First-principles data

r2SCAN+rVV10 run on SnZnPbSe4 (space group #82) finished: V/N = 30.6 Å³/atom